Relaxed structures from a DFT study of interstitial H at the threading edge (a-type) dislocation in GaN (P63mc)

They can include metastable forms and reference structures, such as a clean host or a free molecule. Learned potentials proposed many of the starting structures, and made any amorphous part.

The defect in the dipole's cell (Ga340HN340, charge -3), relaxed in r2SCAN:
681
Lattice="27.1075 0 -0.0001 1.6682 27.6389 -0.0003 0 0 10.3674" pbc="T T T"
Ga 5.914 0.707 -0.001
Ga 7.603 3.471 0
Ga 3.325 8.729 -0.001
Ga 7.644 17.401 -0.001
Ga 6.073 20.147 -0.001
Ga 9.201 20.166 -0.001
N 18.039 8.448 1.945
N 21.159 8.388 1.945
N 24.289 8.415 1.946
N 27.4 8.532 1.946
N 14.95 8.586 1.945
N 3.333 8.746 1.939
N 11.934 8.797 1.937
N 6.16 9.152 1.893
N 9.117 9.187 1.888
N 19.646 11.211 1.933
N 22.704 11.182 1.933
N 16.616 11.345 1.936
N 25.754 11.267 1.936
N 1.654 11.465 1.937
N 13.623 11.541 1.936
N 4.587 11.777 1.926
N 10.691 11.819 1.923
N 7.635 11.919 1.92
N 21.185 13.969 1.915
N 24.211 14 1.921
N 18.182 14.102 1.922
N 27.205 14.187 1.93
N 15.198 14.3 1.93
N 3.061 14.461 1.934
N 12.224 14.519 1.932
N 6.1 14.622 1.933
N 9.18 14.639 1.933
N 22.7 16.715 1.89
N 19.725 16.842 1.895
N 25.676 16.886 1.911
N 16.757 17.057 1.916
N 1.527 17.174 1.932
N 4.563 17.343 1.938
N 13.766 17.252 1.931
N 7.642 17.409 1.94
N 10.723 17.377 1.938
N 24.131 19.531 1.852
N 21.299 19.609 1.868
N 18.37 19.8 1.882
N 27.034 19.883 1.923
N 15.371 19.984 1.924
N 2.975 20.057 1.937
N 12.304 20.112 1.939
N 6.076 20.152 1.943
N 9.196 20.17 1.944
N 20.423 22.398 1.899
N 25.062 22.496 1.904
N 17.223 22.641 1.918
N 28.293 22.704 1.936
N 4.401 22.839 1.947
N 14.024 22.8 1.941
N 10.822 22.893 1.949
N 19.446 0.119 1.964
N 22.796 0.134 1.962
N 16.053 0.29 1.964
N 26.221 0.327 1.959
N 2.522 0.522 1.961
N 12.649 0.511 1.962
N 5.913 0.69 1.967
N 9.266 0.689 1.968
N 17.824 2.909 1.961
N 21.127 2.859 1.959
N 24.444 2.91 1.96
N 0.719 3.067 1.961
N 14.466 3.066 1.963
N 4.138 3.265 1.966
N 11.056 3.278 1.968
N 7.6 3.464 1.981
N 19.52 5.623 1.955
N 22.764 5.615 1.955
N 16.263 5.711 1.958
N 26.036 5.687 1.958
N 2.259 5.847 1.963
N 12.951 5.878 1.963
N 5.681 6.118 1.974
N 9.535 6.156 1.974
N 7.615 22.907 1.95
N 22.797 24.938 1.966
N 19.287 25.14 1.959
N 26.311 25.225 1.954
N 2.602 25.433 1.953
N 15.874 25.393 1.952
N 5.942 25.581 1.957
N 9.242 25.63 1.959
N 12.54 25.564 1.956
H 21.045 21.625 2.19
Ga 22.631 18.539 2.539
Ga 19.821 18.714 2.539
Ga 19.466 1.969 2.588
Ga 22.785 1.984 2.587
Ga 16.115 2.122 2.591
Ga 26.164 2.156 2.59
Ga 12.722 2.341 2.595
Ga 2.465 2.352 2.594
Ga 5.898 2.541 2.598
Ga 9.302 2.541 2.598
Ga 21.137 4.702 2.589
Ga 17.873 4.752 2.589
Ga 24.41 4.752 2.589
Ga 0.627 4.896 2.592
Ga 14.57 4.899 2.591
Ga 4.024 5.094 2.598
Ga 11.185 5.11 2.597
Ga 7.596 5.321 2.636
Ga 19.581 7.468 2.589
Ga 22.731 7.459 2.589
Ga 25.882 7.527 2.591
Ga 16.448 7.552 2.591
Ga 1.897 7.668 2.595
Ga 13.353 7.7 2.593
Ga 4.929 7.877 2.596
Ga 10.346 7.91 2.594
Ga 21.167 10.232 2.586
Ga 18.095 10.294 2.587
Ga 24.25 10.257 2.588
Ga 15.06 10.434 2.589
Ga 27.314 10.373 2.591
Ga 3.222 10.584 2.591
Ga 12.064 10.638 2.588
Ga 6.144 10.945 2.591
Ga 9.144 10.972 2.589
Ga 22.7 13.022 2.578
Ga 19.652 13.055 2.577
Ga 25.748 13.105 2.584
Ga 16.643 13.195 2.581
Ga 1.65 13.305 2.587
Ga 13.653 13.39 2.585
Ga 4.617 13.59 2.592
Ga 10.678 13.63 2.591
Ga 7.645 13.717 2.592
Ga 21.177 15.807 2.56
Ga 24.209 15.83 2.573
Ga 18.201 15.956 2.569
Ga 27.218 16.021 2.582
Ga 15.22 16.152 2.578
Ga 3.083 16.291 2.589
Ga 12.222 16.349 2.588
Ga 6.116 16.441 2.592
Ga 9.179 16.458 2.592
Ga 25.652 18.697 2.572
Ga 16.846 18.906 2.566
Ga 1.491 19.01 2.584
Ga 13.82 19.091 2.582
Ga 4.544 19.172 2.589
Ga 7.642 19.237 2.591
Ga 10.744 19.208 2.589
Ga 18.743 21.587 2.564
Ga 26.766 21.698 2.576
Ga 15.596 21.808 2.573
Ga 2.826 21.882 2.582
Ga 12.41 21.942 2.583
Ga 6.024 21.982 2.586
Ga 9.22 22.002 2.587
Ga 20.931 24.118 2.607
Ga 24.63 24.27 2.582
Ga 17.516 24.427 2.58
Ga 28.061 24.514 2.58
Ga 14.176 24.621 2.581
Ga 4.303 24.666 2.584
Ga 7.604 24.74 2.587
Ga 10.882 24.725 2.586
Ga 22.778 26.82 2.583
Ga 19.379 26.964 2.589
Ga 26.214 27.048 2.584
Ga 15.976 27.21 2.589
Ga 2.524 27.256 2.587
Ga 5.915 27.417 2.589
Ga 12.597 27.398 2.589
Ga 9.259 27.471 2.59
Ga 7.649 8.438 2.719
Ga 23.894 21.193 2.656
N 21.14 4.719 4.548
N 17.874 4.77 4.549
N 24.414 4.772 4.548
N 0.626 4.922 4.55
N 16.455 7.545 4.537
N 19.583 7.464 4.538
N 22.732 7.457 4.538
N 25.878 7.525 4.537
N 1.883 7.661 4.534
N 13.372 7.686 4.533
N 4.899 7.854 4.525
N 10.382 7.883 4.522
N 7.653 8.149 4.512
N 21.167 10.213 4.529
N 24.257 10.24 4.53
N 18.089 10.271 4.529
N 15.051 10.409 4.531
N 27.324 10.355 4.532
N 3.235 10.563 4.53
N 12.053 10.614 4.528
N 6.16 10.901 4.509
N 9.131 10.93 4.506
N 19.643 13.02 4.516
N 22.708 12.992 4.516
N 25.765 13.082 4.522
N 16.622 13.16 4.522
N 1.674 13.28 4.528
N 13.63 13.359 4.527
N 4.638 13.563 4.523
N 10.661 13.603 4.522
N 7.647 13.694 4.52
N 21.176 15.76 4.491
N 24.225 15.806 4.503
N 18.174 15.906 4.505
N 27.242 15.997 4.519
N 15.192 16.114 4.52
N 3.103 16.267 4.527
N 12.201 16.323 4.527
N 6.124 16.423 4.529
N 9.172 16.44 4.529
N 22.655 18.514 4.454
N 19.757 18.628 4.461
N 25.661 18.688 4.497
N 16.801 18.864 4.504
N 1.503 18.99 4.525
N 13.794 19.068 4.526
N 4.552 19.159 4.533
N 7.64 19.227 4.535
N 10.732 19.194 4.533
N 23.762 21.309 4.465
N 18.689 21.584 4.49
N 26.774 21.705 4.529
N 15.562 21.808 4.527
N 2.837 21.884 4.538
N 12.392 21.942 4.538
N 6.026 21.984 4.541
N 9.213 22.003 4.542
N 24.647 24.325 4.545
N 17.517 24.472 4.543
N 28.068 24.543 4.544
N 14.167 24.647 4.545
N 4.307 24.688 4.547
N 10.875 24.742 4.548
N 7.603 24.756 4.549
N 26.226 27.098 4.549
N 19.464 2.005 4.554
N 22.794 2.019 4.552
N 16.112 2.156 4.554
N 26.171 2.195 4.551
N 2.469 2.389 4.556
N 12.717 2.377 4.558
N 5.899 2.566 4.567
N 9.297 2.567 4.567
N 14.573 4.92 4.551
N 4.021 5.123 4.56
N 11.186 5.137 4.561
N 7.597 5.333 4.593
N 21.001 24.152 4.554
N 22.789 26.874 4.558
N 19.382 27.003 4.555
N 2.531 27.295 4.55
N 15.969 27.253 4.552
N 5.918 27.446 4.555
N 12.589 27.429 4.555
N 9.257 27.494 4.556
Ga 24.052 19.569 5.135
Ga 18.41 19.778 5.139
Ga 25.015 22.488 5.149
Ga 19.438 0.13 5.175
Ga 22.788 0.153 5.175
Ga 16.067 0.298 5.181
Ga 26.212 0.356 5.179
Ga 12.661 0.529 5.182
Ga 2.519 0.551 5.182
Ga 5.914 0.707 5.183
Ga 9.274 0.703 5.183
Ga 17.823 2.922 5.179
Ga 21.125 2.87 5.177
Ga 24.441 2.93 5.178
Ga 0.714 3.095 5.181
Ga 14.473 3.083 5.18
Ga 4.137 3.296 5.182
Ga 11.063 3.304 5.181
Ga 7.603 3.47 5.184
Ga 19.522 5.629 5.178
Ga 22.761 5.623 5.178
Ga 16.271 5.717 5.176
Ga 26.029 5.7 5.177
Ga 2.25 5.861 5.175
Ga 12.964 5.885 5.173
Ga 5.684 6.142 5.172
Ga 9.538 6.183 5.171
Ga 18.043 8.443 5.178
Ga 21.159 8.388 5.178
Ga 24.285 8.414 5.179
Ga 27.393 8.526 5.182
Ga 14.96 8.574 5.18
Ga 3.325 8.729 5.183
Ga 11.948 8.777 5.18
Ga 6.194 9.099 5.164
Ga 9.092 9.133 5.16
Ga 19.644 11.209 5.175
Ga 22.703 11.182 5.176
Ga 16.615 11.335 5.176
Ga 25.755 11.264 5.179
Ga 1.66 11.451 5.18
Ga 13.622 11.524 5.177
Ga 4.606 11.752 5.178
Ga 10.678 11.794 5.176
Ga 7.639 11.897 5.177
Ga 21.181 13.977 5.165
Ga 24.205 14.009 5.17
Ga 18.18 14.101 5.167
Ga 27.209 14.178 5.176
Ga 15.196 14.285 5.172
Ga 3.074 14.444 5.18
Ga 12.217 14.501 5.178
Ga 6.108 14.609 5.181
Ga 9.179 14.626 5.181
Ga 22.669 16.762 5.153
Ga 19.734 16.865 5.152
Ga 25.66 16.888 5.165
Ga 16.769 17.044 5.161
Ga 1.526 17.159 5.175
Ga 13.771 17.237 5.174
Ga 4.565 17.331 5.182
Ga 7.644 17.401 5.183
Ga 10.725 17.366 5.181
Ga 21.261 19.742 5.15
Ga 27.001 19.869 5.165
Ga 2.961 20.048 5.18
Ga 15.395 19.972 5.168
Ga 6.073 20.147 5.183
Ga 12.316 20.103 5.179
Ga 9.201 20.166 5.183
Ga 20.623 22.113 5.211
Ga 17.267 22.622 5.173
Ga 28.276 22.706 5.172
Ga 4.395 22.846 5.179
Ga 14.043 22.797 5.175
Ga 7.617 22.912 5.181
Ga 10.831 22.896 5.18
Ga 22.756 24.955 5.177
Ga 19.333 25.106 5.195
Ga 26.29 25.253 5.175
Ga 15.904 25.402 5.178
Ga 2.591 25.457 5.178
Ga 5.94 25.598 5.18
Ga 9.249 25.642 5.181
Ga 12.555 25.574 5.179
N 21.303 19.537 7.04
N 24.119 19.541 7.044
N 19.446 0.132 7.147
N 22.798 0.139 7.147
N 16.042 0.311 7.146
N 26.22 0.326 7.142
N 2.521 0.522 7.145
N 12.647 0.513 7.146
N 17.823 2.914 7.145
N 21.129 2.863 7.142
N 24.445 2.912 7.144
N 0.719 3.066 7.145
N 14.461 3.074 7.146
N 19.521 5.625 7.139
N 22.765 5.616 7.139
N 16.262 5.712 7.142
N 26.037 5.688 7.141
N 2.26 5.847 7.146
N 12.949 5.88 7.147
N 18.038 8.447 7.129
N 21.16 8.388 7.128
N 24.29 8.414 7.129
N 27.401 8.531 7.129
N 14.95 8.586 7.129
N 3.333 8.746 7.123
N 11.933 8.798 7.12
N 6.16 9.152 7.077
N 9.117 9.187 7.072
N 19.646 11.209 7.117
N 22.705 11.18 7.117
N 16.615 11.343 7.12
N 25.756 11.265 7.12
N 1.654 11.465 7.121
N 13.623 11.541 7.12
N 4.587 11.777 7.109
N 10.69 11.819 7.107
N 7.635 11.919 7.104
N 21.185 13.963 7.098
N 24.214 13.993 7.104
N 18.179 14.097 7.106
N 27.205 14.188 7.114
N 15.198 14.3 7.114
N 3.061 14.462 7.117
N 12.224 14.519 7.116
N 6.1 14.622 7.117
N 9.18 14.639 7.117
N 22.708 16.692 7.071
N 19.719 16.827 7.081
N 25.674 16.891 7.096
N 16.756 17.059 7.101
N 1.527 17.175 7.115
N 4.563 17.343 7.122
N 13.764 17.252 7.115
N 7.641 17.409 7.123
N 10.722 17.377 7.122
N 18.377 19.806 7.072
N 27.031 19.883 7.105
N 15.37 19.984 7.107
N 2.973 20.057 7.121
N 12.303 20.111 7.123
N 6.075 20.152 7.127
N 9.196 20.17 7.128
N 20.389 22.475 7.066
N 25.027 22.488 7.098
N 17.223 22.634 7.114
N 28.279 22.7 7.123
N 4.397 22.838 7.131
N 14.022 22.799 7.127
N 7.614 22.906 7.134
N 10.82 22.893 7.133
N 26.309 25.223 7.138
N 2.6 25.431 7.137
N 15.871 25.396 7.137
N 5.941 25.58 7.141
N 9.241 25.63 7.143
N 12.538 25.564 7.14
N 5.912 0.69 7.151
N 9.265 0.69 7.151
N 4.138 3.265 7.15
N 11.055 3.28 7.151
N 7.599 3.465 7.165
N 5.681 6.118 7.158
N 9.534 6.157 7.158
N 22.801 24.954 7.154
N 19.259 25.199 7.15
Ga 21.176 15.801 7.742
Ga 22.637 18.512 7.724
Ga 19.818 18.705 7.723
Ga 16.852 18.915 7.746
Ga 18.84 21.61 7.718
Ga 19.467 1.977 7.771
Ga 22.785 1.987 7.77
Ga 16.109 2.134 7.775
Ga 26.164 2.156 7.773
Ga 12.721 2.343 7.778
Ga 2.465 2.352 7.778
Ga 5.898 2.541 7.782
Ga 9.301 2.541 7.781
Ga 21.138 4.704 7.772
Ga 17.873 4.755 7.773
Ga 24.411 4.752 7.773
Ga 0.627 4.896 7.775
Ga 14.567 4.904 7.775
Ga 4.024 5.094 7.782
Ga 11.184 5.111 7.781
Ga 7.596 5.322 7.82
Ga 19.581 7.469 7.773
Ga 22.731 7.459 7.773
Ga 25.882 7.527 7.775
Ga 16.447 7.553 7.774
Ga 1.898 7.668 7.778
Ga 13.352 7.702 7.777
Ga 4.929 7.877 7.78
Ga 10.345 7.911 7.778
Ga 21.167 10.232 7.769
Ga 18.095 10.293 7.771
Ga 24.25 10.257 7.772
Ga 15.059 10.434 7.773
Ga 27.315 10.372 7.775
Ga 3.222 10.584 7.774
Ga 12.063 10.639 7.772
Ga 6.143 10.945 7.775
Ga 9.144 10.972 7.773
Ga 22.701 13.019 7.761
Ga 19.651 13.052 7.761
Ga 25.75 13.102 7.768
Ga 16.64 13.193 7.765
Ga 1.651 13.306 7.771
Ga 13.652 13.39 7.768
Ga 4.617 13.591 7.776
Ga 10.678 13.63 7.774
Ga 7.645 13.717 7.776
Ga 24.216 15.82 7.757
Ga 18.195 15.95 7.752
Ga 27.217 16.025 7.765
Ga 15.22 16.153 7.761
Ga 3.082 16.291 7.772
Ga 12.222 16.349 7.771
Ga 6.116 16.441 7.776
Ga 9.179 16.459 7.775
Ga 25.644 18.708 7.754
Ga 1.487 19.012 7.767
Ga 13.82 19.091 7.765
Ga 4.543 19.173 7.773
Ga 7.641 19.237 7.774
Ga 10.744 19.208 7.772
Ga 23.783 21.21 7.829
Ga 26.737 21.694 7.757
Ga 15.604 21.809 7.753
Ga 2.818 21.881 7.765
Ga 12.41 21.942 7.766
Ga 6.021 21.982 7.77
Ga 9.219 22.002 7.771
Ga 20.909 24.097 7.77
Ga 24.619 24.272 7.763
Ga 17.525 24.426 7.752
Ga 28.057 24.511 7.764
Ga 14.177 24.621 7.763
Ga 4.302 24.666 7.768
Ga 7.603 24.74 7.771
Ga 10.881 24.725 7.769
Ga 22.774 26.825 7.765
Ga 19.369 26.995 7.774
Ga 26.212 27.047 7.767
Ga 15.976 27.213 7.771
Ga 2.523 27.255 7.771
Ga 5.915 27.417 7.773
Ga 12.597 27.399 7.772
Ga 9.259 27.471 7.774
Ga 7.649 8.438 7.902
N 22.655 18.514 9.646
N 19.465 2.006 9.738
N 22.792 2.017 9.737
N 16.111 2.158 9.739
N 26.17 2.194 9.734
N 2.468 2.389 9.74
N 12.717 2.378 9.742
N 21.14 4.719 9.732
N 17.874 4.771 9.733
N 24.413 4.771 9.732
N 0.626 4.922 9.733
N 14.573 4.921 9.735
N 4.021 5.123 9.744
N 11.186 5.137 9.745
N 16.455 7.545 9.721
N 19.583 7.464 9.722
N 22.732 7.457 9.722
N 25.878 7.525 9.721
N 1.883 7.661 9.717
N 13.372 7.687 9.716
N 4.899 7.854 9.709
N 10.382 7.883 9.706
N 7.653 8.149 9.696
N 21.167 10.213 9.712
N 24.257 10.24 9.714
N 18.089 10.272 9.713
N 15.051 10.409 9.715
N 27.324 10.355 9.716
N 3.235 10.563 9.713
N 12.054 10.615 9.712
N 6.161 10.901 9.692
N 9.13 10.93 9.689
N 19.643 13.02 9.7
N 22.708 12.992 9.7
N 25.766 13.082 9.707
N 16.623 13.16 9.706
N 1.674 13.28 9.711
N 13.631 13.359 9.711
N 4.638 13.563 9.707
N 10.661 13.603 9.706
N 7.647 13.694 9.703
N 21.176 15.761 9.675
N 24.225 15.806 9.689
N 18.174 15.907 9.689
N 27.242 15.996 9.702
N 15.192 16.116 9.704
N 3.103 16.267 9.711
N 12.201 16.323 9.71
N 6.124 16.423 9.712
N 9.172 16.44 9.712
N 19.76 18.632 9.652
N 25.664 18.687 9.679
N 16.803 18.869 9.686
N 1.503 18.99 9.709
N 13.795 19.068 9.71
N 4.552 19.159 9.717
N 7.64 19.227 9.719
N 10.732 19.194 9.717
N 23.748 21.311 9.655
N 18.698 21.599 9.671
N 26.772 21.703 9.71
N 15.562 21.807 9.711
N 2.836 21.884 9.72
N 12.393 21.942 9.722
N 6.026 21.984 9.725
N 9.213 22.003 9.725
N 20.981 24.136 9.744
N 24.644 24.324 9.729
N 17.513 24.477 9.724
N 28.067 24.543 9.728
N 14.166 24.647 9.729
N 4.306 24.688 9.731
N 10.875 24.742 9.732
N 7.602 24.756 9.732
N 22.784 26.868 9.743
N 19.381 27.011 9.745
N 26.225 27.097 9.732
N 2.53 27.295 9.734
N 15.968 27.255 9.736
N 5.918 27.446 9.738
N 12.589 27.429 9.739
N 9.256 27.494 9.74
N 5.899 2.566 9.751
N 9.297 2.567 9.751
N 7.597 5.333 9.777
Ga 20.607 22.114 10.24
Ga 6.194 9.099 10.348
Ga 9.092 9.133 10.344
Ga 21.181 13.977 10.349
Ga 22.669 16.76 10.337
Ga 19.734 16.865 10.333
Ga 25.661 16.889 10.347
Ga 16.769 17.047 10.343
Ga 24.059 19.573 10.308
Ga 21.265 19.747 10.318
Ga 18.41 19.785 10.312
Ga 27.002 19.869 10.349
Ga 25.016 22.484 10.318
Ga 17.261 22.628 10.333
Ga 19.439 0.132 10.359
Ga 22.786 0.15 10.358
Ga 16.065 0.301 10.365
Ga 26.212 0.355 10.363
Ga 12.661 0.53 10.365
Ga 2.518 0.551 10.365
Ga 9.274 0.703 10.366
Ga 17.823 2.923 10.362
Ga 21.125 2.87 10.361
Ga 24.44 2.929 10.362
Ga 0.714 3.094 10.364
Ga 14.473 3.084 10.365
Ga 4.137 3.296 10.366
Ga 11.063 3.305 10.365
Ga 19.522 5.629 10.361
Ga 22.762 5.623 10.362
Ga 16.271 5.717 10.36
Ga 26.029 5.699 10.361
Ga 2.25 5.861 10.359
Ga 12.964 5.885 10.357
Ga 5.684 6.142 10.355
Ga 9.538 6.184 10.355
Ga 18.043 8.443 10.362
Ga 21.159 8.388 10.362
Ga 24.285 8.414 10.363
Ga 27.393 8.525 10.366
Ga 14.96 8.574 10.364
Ga 11.948 8.777 10.364
Ga 19.644 11.209 10.358
Ga 22.703 11.182 10.359
Ga 16.615 11.335 10.36
Ga 25.755 11.263 10.363
Ga 1.66 11.451 10.364
Ga 13.622 11.524 10.361
Ga 4.606 11.752 10.362
Ga 10.678 11.794 10.36
Ga 7.639 11.897 10.36
Ga 24.205 14.008 10.355
Ga 18.18 14.101 10.351
Ga 27.21 14.178 10.359
Ga 15.196 14.286 10.355
Ga 3.074 14.444 10.363
Ga 12.217 14.502 10.362
Ga 6.108 14.609 10.365
Ga 9.179 14.626 10.365
Ga 1.527 17.158 10.359
Ga 13.771 17.237 10.358
Ga 4.566 17.331 10.366
Ga 10.725 17.366 10.365
Ga 2.962 20.048 10.363
Ga 15.395 19.971 10.351
Ga 12.316 20.103 10.363
Ga 28.275 22.706 10.351
Ga 4.395 22.846 10.362
Ga 14.042 22.798 10.356
Ga 7.617 22.912 10.365
Ga 10.831 22.896 10.363
Ga 22.754 24.947 10.353
Ga 19.324 25.115 10.355
Ga 26.288 25.252 10.358
Ga 15.901 25.404 10.358
Ga 2.59 25.456 10.361
Ga 5.94 25.598 10.364
Ga 9.249 25.642 10.365
Ga 12.554 25.574 10.362
